r2SCAN gives PtIrNiSi3 (Pm) a mean distance from the Ir site to its first shell of neighbours of 2.553 Å.